Computed values

crystal & symmetry & method & remark & undoped conductivity over relaxation time (300 K) [×10¹⁸ per Ω m s] & undoped conductivity over relaxation time (600 K) [×10¹⁸ per Ω m s] & undoped conductivity over relaxation time (900 K) [×10¹⁸ per Ω m s] \\
\hline
NiP2Se6 & C2 & r²SCAN + SOC & The undoped crystal's own electrons and holes change the coefficient by 10 μV/K or more up to 10¹⁸ per cm³ at 300 K, up to 10²⁰ at 600 K and up to 10²¹ at 900 K, and the second set's often at heavier doping and lower temperature too. Those values, of which some even have their sign reversed, hang on the gap, and on giving electrons and holes the same relaxation time. r2SCAN usually makes a gap too narrow. HSE06 gives these bands a gap of 0.56 eV & 0.061 & 1.2 & 3.9 \\
N5 Na1 Ta3 & Cmcm & HSE06 + SOC & - & 140 & 140 & 130 \\